{"compound": "tetragonal Cu2GaAlTe4", "space_group": "No. 82", "system": "Cu_Ga", "method": "the study of a defect in HSE06 (with r2SCAN+rVV10's lattice and size correction)", "HSE06 defect acceptor level above the VBM [eV]": 0.13, "HSE06-calculated depth ΔE of the deepest defect level from the closer of E_c and E_v [eV]": 0.54}
{"compound": "tetragonal silver orthosilicate", "space_group": "No. 86", "system": "Sr_Ag", "method": "the study of a defect in HSE06 (with r2SCAN+rVV10's lattice and size correction)", "HSE06 defect acceptor level above the VBM [eV]": 1.63, "HSE06-calculated depth ΔE of the deepest defect level from the closer of E_c and E_v [eV]": 0.26, "dopant donor level below the CBM (HSE06) [eV]": 0.26}
{"compound": "monoclinic As2Se3", "space_group": "P21/c", "system": "As vacancy", "method": "the study of a defect in HSE06 (with r2SCAN+rVV10's lattice and size correction)", "HSE06 defect acceptor level above the VBM [eV]": 0.92, "HSE06 energy separation between the deepest arsenic vacancy level and the nearer band edge [eV]": 0.92, "HSE06 donor charge transition level below the conduction band minimum [eV]": 1.15}
{"compound": "monoclinic Be2Sn2As3P", "space_group": "No. 5", "system": "Sb_Sn", "method": "the study of a defect in HSE06 (with r2SCAN's lattice and size correction)", "HSE06 defect acceptor level above the VBM [eV]": 1.27, "HSE06-calculated depth ΔE of the deepest defect level from the closer of E_c and E_v [eV]": 0.34, "ionisation energy of the Sb donor (E_CBM − E_D) from HSE06 [eV]": 0.34}
{"compound": "sulphotsumoite (Bi3Te2S)", "system": "Se_i", "method": "a hydrogen-like model (on r2SCAN+rVV10's band mass)", "remark": "a hydrogen-like estimate", "HSE06 defect acceptor level above the VBM [eV]": 0.00, "HSE06-calculated depth ΔE of the deepest defect level from the closer of E_c and E_v [eV]": 0.00}
{"compound": "orthorhombic tin(II) metaphosphate", "space_group": "No. 61", "system": "F_O", "method": "the study of a defect in HSE06 (in r2SCAN+rVV10's lattice)", "HSE06 defect acceptor level above the VBM [eV]": 2.09}
{"compound": "orthorhombic CsNa2AuS2", "space_group": "No. 58", "system": "Ca_Na", "method": "the study of a defect in HSE06 (with r2SCAN+rVV10's lattice and size correction)", "HSE06 defect acceptor level above the VBM [eV]": 2.81, "HSE06-calculated depth ΔE of the deepest defect level from the closer of E_c and E_v [eV]": 0.48, "dopant donor level below the CBM (HSE06) [eV]": 0.48}
{"compound": "tetragonal MgGa2SiN4", "space_group": "No. 121", "system": "V_N", "method": "the study of a defect in HSE06 (with r2SCAN's lattice and size correction)", "HSE06 defect acceptor level above the VBM [eV]": 3.79, "HSE06-calculated depth of the deepest anion vacancy defect level, measured from the nearer of the VBM and CBM [eV]": 0.85, "HSE06 donor charge transition level below the conduction band minimum [eV]": 0.85}
{"compound": "beta-hafnium nitride chloride", "system": "H_i", "method": "the study of a defect in HSE06 (with r2SCAN+rVV10's lattice and size correction)", "HSE06 defect acceptor level above the VBM [eV]": 2.22, "HSE06-calculated depth ΔE of the deepest defect level from the closer of E_c and E_v [eV]": 0.99, "HSE06 donor ionisation energy of interstitial hydrogen (level below E_C) [eV]": 0.99, "HSE06 formation energy of H_i⁺ at the VBM (H2 gas reference) [eV]": -0.33}
{"compound": "Ge4SeS3", "space_group": "P-1", "system": "Ag on Ge's site", "method": "the study of a defect in HSE06 (with r2SCAN+rVV10's lattice and size correction)", "HSE06 defect acceptor level above the VBM [eV]": 0.08, "HSE06-calculated depth ΔE of the deepest defect level from the closer of E_c and E_v [eV]": 0.08}
{"compound": "W3MoSe8", "space_group": "P-6m2", "system": "N on Se's site", "method": "the study of a defect in HSE06 (with r2SCAN+rVV10's lattice and size correction)", "HSE06 defect acceptor level above the VBM [eV]": 0.49, "HSE06-calculated depth ΔE of the deepest defect level from the closer of E_c and E_v [eV]": 0.49}
{"compound": "Ba4ZrN4", "space_group": "P-1", "system": "interstitial H", "method": "the study of a defect in HSE06 (on r2SCAN+rVV10's structures)", "HSE06 defect acceptor level above the VBM [eV]": 1.24, "HSE06-calculated depth ΔE of the deepest defect level from the closer of E_c and E_v [eV]": 0.66, "HSE06 donor ionisation energy of interstitial hydrogen (level below E_C) [eV]": 0.66}